Simulation summary

According to r²SCAN, intermetallic ZrGaSn (#63) has an unscreened intraband plasma energy of 4.68 eV, a minimum Drude plasma frequency over polarization directions of 3.89 eV, a lowest plasmon excitation energy of 15.45 eV, a solar absorptance of an opaque sample of 44 %, a visible light transmission (VLT) through a 10 nm film of 18 % and a hyperbolic window width of 0.00 eV.
According to r²SCAN, LaTiIr2Al (I-4m2) has an unscreened intraband plasma energy of 3.53 eV, a minimum Drude plasma frequency over polarization directions of 2.78 eV, a lowest plasmon excitation energy of 13.95 eV, a solar absorptance of an opaque sample of 45 %, a visible light transmission (VLT) through a 10 nm film of 23 % and a hyperbolic window width of 0.00 eV.
At the r²SCAN level, intermetallic Y2MnIr3 (#166) shows an unscreened intraband plasma energy of 3.55 eV, a minimum Drude plasma frequency over polarization directions of 3.48 eV, a lowest plasmon excitation energy of 13.32 eV, a −ε′/ε″ (633 nm) of 0.07, a solar absorptance of an opaque sample of 40 % and a visible light transmission (VLT) through a 10 nm film of 21 %.
According to r²SCAN, intermetallic La2Cu3Zn4Al (#115) has an unscreened intraband plasma energy of 4.47 eV, a minimum Drude plasma frequency over polarization directions of 3.41 eV, a lowest plasmon excitation energy of 12.85 eV, a −ε′/ε″ (633 nm) of 0.52, a solar absorptance of an opaque sample of 32 % and a visible light transmission (VLT) through a 10 nm film of 31 %.
According to r²SCAN, CrNi2B4 (Immm) has an unscreened intraband plasma energy of 2.70 eV, a minimum Drude plasma frequency over polarization directions of 2.25 eV, a lowest plasmon excitation energy of 23.65 eV, a solar absorptance of an opaque sample of 47 %, a visible light transmission (VLT) through a 10 nm film of 23 % and a hyperbolic window width of 0.00 eV.
According to r²SCAN, intermetallic YNi2RuGa4 (#166) has an unscreened intraband plasma energy of 4.04 eV, a minimum Drude plasma frequency over polarization directions of 2.43 eV, a lowest plasmon excitation energy of 16.15 eV, a −ε′/ε″ (633 nm) of 0.09, a solar absorptance of an opaque sample of 46 % and a visible light transmission (VLT) through a 10 nm film of 29 %.
At the r²SCAN level, intermetallic Ca2MgIn9 (#123) shows an unscreened intraband plasma energy of 6.79 eV, a minimum Drude plasma frequency over polarization directions of 6.11 eV, a lowest plasmon excitation energy of 11.44 eV, a −ε′/ε″ (633 nm) of 1.8, a solar absorptance of an opaque sample of 16 % and a visible light transmission (VLT) through a 10 nm film of 19 %.
According to r²SCAN, intermetallic LaMgPd6 (#123) has an unscreened intraband plasma energy of 3.89 eV, a minimum Drude plasma frequency over polarization directions of 3.79 eV, a lowest plasmon excitation energy of 9.46 eV, a solar absorptance of an opaque sample of 48 %, a visible light transmission (VLT) through a 10 nm film of 25 % and a hyperbolic window width of 0.00 eV.
At the r²SCAN level, the erbium nickel silicide ErNi10Si2 (#129) shows an unscreened intraband plasma energy of 3.02 eV, a minimum Drude plasma frequency over polarization directions of 2.75 eV, a lowest plasmon excitation energy of 15.90 eV, a −ε′/ε″ (633 nm) of 0.24, a solar absorptance of an opaque sample of 36 % and a visible light transmission (VLT) through a 10 nm film of 20 %.
According to r2SCAN+rVV10, BiCa2Ba2SbN (#107) has an unscreened intraband plasma energy of 2.29 eV, a minimum Drude plasma frequency over polarization directions of 1.98 eV, a lowest plasmon excitation energy of 1.36 eV, an extent of the optically clear region above the plasmon energy of 0.51 eV, a solar absorptance of an opaque sample of 72 % and a visible light transmission (VLT) through a 10 nm film of 69 %.
According to r²SCAN, intermetallic Ag3Zn2Al (#65) has an unscreened intraband plasma energy of 7.95 eV, a minimum Drude plasma frequency over polarization directions of 7.55 eV, a lowest plasmon excitation energy of 11.22 eV, a −ε′/ε″ (633 nm) of 0.37, a solar absorptance of an opaque sample of 25 % and a visible light transmission (VLT) through a 10 nm film of 21 %.
According to r²SCAN, Y2NiRuGa4 (Amm2) has an unscreened intraband plasma energy of 3.59 eV, a minimum Drude plasma frequency over polarization directions of 2.57 eV, a lowest plasmon excitation energy of 14.51 eV, a solar absorptance of an opaque sample of 43 %, a visible light transmission (VLT) through a 10 nm film of 27 % and a hyperbolic window width of 0.00 eV.
At the r²SCAN level, Ag2Sn2Bi (P4/mbm) shows an unscreened intraband plasma energy of 5.80 eV, a minimum Drude plasma frequency over polarization directions of 5.55 eV, a lowest plasmon excitation energy of 11.03 eV, a −ε′/ε″ (633 nm) of 1.1, a solar absorptance of an opaque sample of 20 % and a visible light transmission (VLT) through a 10 nm film of 15 %.
According to r2SCAN+rVV10, La2PSe (#166) has an unscreened intraband plasma energy of 4.09 eV, a minimum Drude plasma frequency over polarization directions of 3.83 eV, a lowest plasmon excitation energy of 1.53 eV, an extent of the optically clear region above the plasmon energy of 0.58 eV, a solar absorptance of an opaque sample of 59 % and a visible light transmission (VLT) through a 10 nm film of 74 %.
At the r²SCAN level, Au5Ga (Cmmm) shows an unscreened intraband plasma energy of 6.85 eV, a minimum Drude plasma frequency over polarization directions of 6.25 eV, a −ε′/ε″ (633 nm) of 1.2, a solar absorptance of an opaque sample of 26 %, a visible light transmission (VLT) through a 10 nm film of 35 % and a hyperbolic window width of 0.00 eV.
At the r²SCAN level, Ti2TaAg (P4/mmm) shows an unscreened intraband plasma energy of 3.53 eV, a minimum Drude plasma frequency over polarization directions of 2.59 eV, a lowest plasmon excitation energy of 13.66 eV, a −ε′/ε″ (633 nm) of 0.38, a solar absorptance of an opaque sample of 38 % and a visible light transmission (VLT) through a 10 nm film of 23 %.